First-principles data

hexagonal GaN, Be_i-Mn_Ga associate, spin-5/2 center with charge +1, near-Cs symmetry | PBEsol on HSE06 geometries | total spin population on the Be atoms 0.03 electrons | total spin population on the Ga atoms 0.18 electrons | total spin population on the Mn atoms 4.27 electrons | total spin population on the N atoms 0.52 electrons
amorphous In-Ga mixed oxide with a molar In-to-Ga ratio of 2:1, O atom (bonded to 2 In and 1 Ga; 2.76 Å from the defect) at an O vacancy holding one H (charge -1; as H on metal; the missing O was bonded to 1 In and 2 Ga; nearest metals In at 1.5 Å, Ga at 2.1 Å, Ga at 2.1 Å, In at 3.2 Å and Ga at 3.4 Å) | HSE06 on r²SCAN geometries (remark: such values missed their lab check; a learned potential made the glass; the structure isn't a minimum in HSE06; it may ionize in a larger cell; metals trap two of the electrons, and in HSE06 such forms are almost never as stable as charge +1) | C_Q(¹⁷O) 5.43 MHz
bare amorphous InGaZnO4, band of the antisymmetric C-H stretch of CH3 bonded to Al (2 modes per cell) at the reacting site after the step AlMe2* → AlMe* + Me* (earlier: AlMe3 monomer dissociates at its bond to Me), 1.2 nm² cell | DFT-PBEsol (remark: one small patch, and a learned potential made the glass; the product may have lower forms) | mean bond length ⟨r⟩ of the stretching bonds 1.104 angstrom
V_O–H pair near the monoclinic HfO2(001)/amorphous SiO2 heterointerface, 0.8 Å from interface 2, on the monoclinic HfO2 side | DFT-HSE06 (remark: one site in one model) | net spin polarization N↑ − N↓ in charge state +1 0.00 Bohr magnetons | shortest bond length of the H atom, to Hf, charge state +1 1.969 angstrom | IAO charge on the hydrogen atom (q = +1) -0.35 e
HF adsorbed on Al/Cu-terminated θ-CuAl2(101) | rev-vdW-DF2 (remark: this method missed its lab check on binding energies) | adsorption free energy in the harmonic approximation at 200 °C and 10 Pa 0.68 eV | adsorption free energy in the harmonic approximation at 300 °C and 10 Pa 0.87 eV | adsorption free energy in the harmonic approximation at 400 °C and 10 Pa 1.06 eV
zinc-blende GaAs (F-43m), Pt on Ga's site, charge +1, spin 1, about Cs symmetry, nucleus: As with 4 Ga at 2.45 to 2.46 Å, 6.16 Å from the atom with the most spin, mean of 2 alike | PBEsol on HSE06 geometries (remark: the ground state is unsure; sensitive to the k-mesh; the isotropic part lacks core polarization; in a test radical the isotropic part was over 25% off the all-electron value) | A_iso(⁷⁵As) 23.0 MHz | axial component T of the As-75 hyperfine tensor (A∥ = a_iso + 2T) 4.62 MHz
dissociation of adsorbed MoOCl4 into adsorbed MoCl4 and O on NH-precovered Mo(321) (10.8 NH per nm²), 1.11 nm² surface supercell | RPBE//rev-vdW-DF2 (remark: the layer rearranges into a higher form than its reference, and a lower one may exist; only an estimate, as no saddle converged) | transition-state energy relative to the gas-phase reactant -1.13 eV
the gas-phase oxidative addition RuH2(PF3)3 + CH3CH2I → RuH2(C2H5)I(PF3)3 | ωB97X-D3(BJ) | Hirshfeld partial charge on the Ru atom of the first reactant 0.06 e | d(C–I) of the reacting bond in the second reactant 2.13 angstrom | Mayer bond order (MBO) of the reactive C–I bond in the second reactant 1.03 | net atomic charge of the reacting C in reactant 2 by Hirshfeld partitioning -0.08 e
bare Cu(111), surface Cu atom (bonded to 9 Cu, and to O of the adsorbate; 0.1 Å above the adsorbate-free surface's top heavy atom; one of 4 alike) beside intact adsorbed Sn(OMe)4, coverage 1.14 per nm² | r²SCAN on r²SCAN+rVV10 geometries (remark: partly dissociated, with a bond stretched by over 18%) | Bader effective charge of copper in the ground state 0.19 e | Bader charge of Cu with the core hole (hole charge included) 0.69 e | initial-state Cu 2p3/2 CLS range over like atoms (max − min) 0.15 eV
uncovered Ru(0001) substrate, one impact of a neutral 35 eV Ar atom, normal impact on a slab at 0 K, aimed 0.1 Å away from the topmost Ru, with a top Ru atom 0.10 Å off the incident axis and another Ru, 2.0 Å deep, 1.48 Å off it | DFT-r2SCAN (remark: not checked against measurements; not converged with the k-mesh; one trajectory, not a mean) | ΔE from the pre-impact slab and free projectile to the relaxed slab and everything that left it, at rest 2.83 eV
α-cristobalite SiO2(101) with 4.9 single silanols per nm², band of the torsion of OH bonded to Si (one mode per cell) at the reacting site after the step Mg-O-H* + Hf(NMe2)4 → Mg-O-Hf(NMe2)3* + HNMe2 (earlier: MgCp2 binds at O-H and loses Cp as CpH, then H2O replaces the grafted group's Cp with OH, releasing CpH), 1.6 nm² cell | rev-vdW-DF2 (remark: not checked against measurements; the product may have lower forms) | infrared intensity per cell for polarization perpendicular to the surface 9.6 km/mol
amorphous In-Zn mixed oxide with a molar In-to-Zn ratio of 1:5, Zn atom (bonded to 4 O; 2.57 Å from the defect) at interstitial H (charge +1; as a hydroxyl; nearest metals Zn at 2.3 Å, Zn at 2.3 Å, Zn at 2.6 Å, Zn at 2.6 Å and Zn at 2.7 Å) | LAK on r²SCAN geometries (remark: such values missed their lab check; a learned potential made the glass; the sign means little, as η is near 1) | zinc-67 quadrupolar coupling C_Q 23.0 MHz